DFT results

With RPBE//rev-vdW-DF2, we obtain for the reaction CHCHCH* → C2H2* + CH* on Al/Rh-terminated RhAl(110) (remark: the saddle has no imaginary mode on a rigid slab; the barrier may be too low, as DFT didn't follow the whole path) an activation energy from the adsorbed reactant of 1.29 eV.

With HSE06-D3(BJ)//r2SCAN+rVV10, we obtain for the reaction Hf* + F* + CH4(g) → Hf(CH3)* + HF(g) at a top Hf atom (originally bonded to 6 F) on amorphous HfF4 model (1.39 nm² slab cell) (remark: not checked against measurements; one site of one small amorphous model) an energy change on ligand uptake of 2.22 eV.

With HSE06 on r2SCAN+rVV10 geometries, we obtain for HfO2 (polar orthorhombic Pca2₁) doped with Mg on 3.12% of the cation sublattice and charge-balanced by vacancies on 1.56% of O sites (Hf31MgO63 SQS supercell, one configuration, matched to the polar phase's (111) plane at 0% biaxial strain, own lowest-energy orientation) (remark: not checked against measurements) a highest occupied level relative to that of the polar Pca2_1 film, aligned at the anions of 0.00 eV and a CBM relative to the polar Pca21 film's CBM, anion-aligned of 0.00 eV.

Calculations on gaseous Al(C2H5)F2 (N2 bath gas at 100 Pa, reactant at 10 Pa) with unimolecular rate theory on ωB97M(2)//PBE0-D3(BJ) (remark: the same calculation in ωB97M-V missed its lab check on main-group rates) yield a log10 k_uni (k_uni in s⁻¹, summed over all one-step decomposition channels) at 100 °C of -12.1, a log10 k_uni (k_uni in s⁻¹, summed over all one-step decomposition channels) at 200 °C of -6.9, a log10 k_uni (k_uni in s⁻¹, summed over all one-step decomposition channels) at 300 °C of -3.5, a log10 k_uni (k_uni in s⁻¹, summed over all one-step decomposition channels) at 400 °C of -1.1 and a T_dec (total one-step unimolecular decomposition rate = 0.01 s⁻¹) of 360 °C.

With r2SCAN, we obtain for silver in place of an tungsten atom in amorphous W2C (average over sites) (remark: not checked against measurements; a learned potential made the glass; only 1 site gave a value; sites were chosen for an easy hop of the host's atom) a defect-pair binding energy with a neighbouring V_W (positive: attractive, negative: repulsive) of -0.71 eV, a barrier to jump into a neighbouring W vacancy of 0.77 eV and a ΔQ relative to W self-diffusion (ΔEm − Eb, vacancy mechanism, Eb > 0 for attraction) of 0.46 eV.

With PBEsol ΔSCF on r2SCAN+rVV10 geometries, we obtain for a C atom (bonded to 3 H and C; C-C 1.50 Å) of intact adsorbed acetylacetone (enol) on clean C54-TiSi2(001) (surface concentration Γ = 0.64 nm⁻²) (remark: not checked against measurements; the thin slab distorts; the surface is metastable, as it has a lower form; the hole is probably overscreened in this small cell; a charge-transfer final state, so the main line may lie higher) a core-level C 1s binding-energy shift (relative to C bonded to 3 H and C in gaseous Hacac, 1.50 Å from its heavy neighbour, after adding the adsorbate-free surface's work function) of -1.36 eV.

With r2SCAN ΔSCF on r2SCAN+rVV10 geometries, we obtain for a surface Co atom (bonded to H and 9 Co; level with the adsorbate-free surface's top heavy atom; one of 2 alike) beside reacted SiHMe3 (split into C3H9Si (on Co) and H (on Co)) on clean Co(0001) surface (surface concentration Γ = 1.19 nm⁻²) (remark: its lab check passed, but had no case like this; other products may be lower; about the mean of a spin-split line) an EB(Co 2p3/2) − EB(substrate Co 2p3/2) of -0.08 eV, a ΔBE_initial(Co 2p3/2) vs. substrate peak of -0.09 eV and a Co 2p3/2 XPS shift due to final-state effects, measured from the substrate's own peak of 0.01 eV.

With r2SCAN, we obtain for the asymmetric 52.2° grain boundary (5 -11 3)/(-5 -9 7) (Σ31) in bcc Mo a circumradius of the largest empty Delaunay sphere through the nuclei of 2.22 Å.

With HSE06, we obtain for an O vacancy near the interface of amorphous ZrO2 on amorphous Al2O3 (4.2 Å into the amorphous Al2O3 from interface 2, at a site bonded to 3 Al) (remark: one site in one model; shallow levels aren't counted; includes a wider rearrangement of the stack; a lower structure may be missing) an energetically favored charge state with the Fermi level at the top of the valence band of amorphous ZrO2 of 2 e and a stable charge state with the Fermi level at the conduction band minimum of a-ZrO2 of 0.00 e.

Calculations on an O atom (bonded to 4 In; 3.74 Å from the defect) at interstitial H (charge -1; as a hydroxyl; nearest metals In at 2.6 Å, In at 2.7 Å, In at 3.0 Å, In at 3.1 Å and In at 3.2 Å) in In2O3 with an amorphous structure with HSE06 on r2SCAN geometries (remark: such values missed their lab check; a learned potential made the glass; it may ionize in a larger cell; metals trap two of the electrons, and in HSE06 such forms are almost never as stable as charge +1; includes a lasting rearrangement of the glass) yield a ¹⁷O QCC (C_Q) of -2.47 MHz.

With LAK, we obtain for Sc2Ni in #227 (r2SCAN-relaxed structure) a product of bulk resistivity and electron mean free path, ρ₀λ, for constant mean free path of 29.3 ×10⁻¹⁶ Ω m².

Calculations on lone iron adatom on suspended monolayer graphene with a single C vacancy whose 3 bordering atoms are all nitrogen substitutionals (adsorbed state, 71-atom supercell of the sheet) with r2SCAN+rVV10 yield a work function of the face carrying the atom of 3.68 eV.

With r2SCAN on HSE06 geometries, we obtain for an interstitial W atom (W_{i}) in α-alumina in #167 (charge +1, spin 1/2, about Ci symmetry, nucleus: O with 4 Al at 1.86 to 2.22 Å and 1 W at 2.13 Å, 2.13 Å from the atom with the most spin, mean of 2 alike) (remark: in a test radical the isotropic part was over 25% off the all-electron value) an isotropic ¹⁷O hyperfine constant A_iso of -6.48 MHz and an A_dip(¹⁷O) (A∥ = A_iso + 2A_dip) of -5.95 MHz.

Calculations on Cr on free-standing pristine 1L h-BN under +4% biaxial strain (tensile) with rev-vdW-DF2 on r2SCAN+rVV10 geometries (remark: not checked against measurements; assumes that the spin changes freely) yield an energy barrier for passing through the monolayer from the landing site of 4.48 eV.

With B2GP-PLYP-D3(BJ)//ωB97X-D3(BJ), we obtain for the gas-phase ion-pair formation e⁻ + PMe2(OtBu) → PMe2⁻ + OtBu⁺ (rearranged) + e⁻ (remark: not checked against measurements) a thermodynamic energy threshold E_thr at 0 K of 8.97 eV.

With optB88-vdW//rev-vdW-DF2, we obtain for breakdown of CCCHCCC already adsorbed on Al/Ir-terminated IrAl(110) into CCHCC* and C2* (remark: the same calculation in rev-vdW-DF2 missed its lab check) an activation energy from the adsorbed reactant of 1.49 eV.